Simulation summary

According to r2SCAN+rVV10, SiTe2 (10-10) [P-3m1] on ZnSe (110) [F-43m] has a shortest distance across of 3.56 Å and an interface dipole of -0.07 eV.